Calculated properties

1. wurtzite GaSb(11-20) slab (No. 186), 12.9 Å film: HSE06@PBE electron affinity 3.7 eV; vs observed: GaSb (cubic, F-43m): electron affinity = 4.06 eV (300 K)
2. BiSbSTe₂ (No. 160), atomically thin sheet, 1 layer: PBE+D3(BJ) (remark: doubtful) electron affinity 4.3 eV
3. GeSi₄C (No. 156), In_Ge center, under -2% of biaxial strain in the (0001) plane (on the ordered crystal's own axes), 1 in 4: DFT-PBE (remark: doubtful: it includes the strain energy of another functional's geometry) substitution energy 1.2 eV
4. W₂MoSi₆(001) slab (No. 69), 6.8 Å film: PET-OMAD-S (machine-learned potential) surface energy 2.3 J/m2
5. Ta₂NbWO₈ (No. 2): DFT-PBEsol volume 11 Å³/atom
6. wurtzite InN(11-20) slab, 5.3 Å film: DFT-PBEsol surface energy 1.5 J/m2
7. Bi2TeSe (P3m1), Cl substituting for Te (site 3 of 3), 1 in 9: r²SCAN+D4 (remark: doubtful) net spin moment of the cell 0.002 μB, largest spin moment on one atom 0.000 μB
8. MgHgI4 (P21/m), neutral I vacancy (site 3 of 4), 24-atom cell, from the pure elements: PBE+D3 (remark: doubtful: it includes the strain energy of another functional's geometry) defect formation energy 3.0 eV
9. ordered Sn₁.₅Ge₁.₅H, atomically thin sheet, with F for the outermost H: DFT-PBEsol electron affinity 6.6 eV
10. HfTaCr₄N₆ (No. 156): DFT-PBE (remark: not the ground state) density of states within about 0.4 eV of the Fermi level 0.538 states/eV per atom, spin polarisation near the Fermi level 29.70 %, largest spin moment on one atom 1.718 μB
11. ZnSnO3 (C2/m), (001) surface, 7.7 Å film: HSE06@PBE ionization energy 9.0 eV
12. vacancy-ordered double perovskite Cs₂PdI₆, Pt_Pd center, 1 in 4: DFT (LDA) theoretical gap between filled and empty levels 0.000 eV